DFT results

compound & space group & case & theory & electron affinity χ [eV] \\
\hline
half-Heusler LuPtBi & F-43m & (110) surface, 9.2 Å film & LDA & 3.94 \\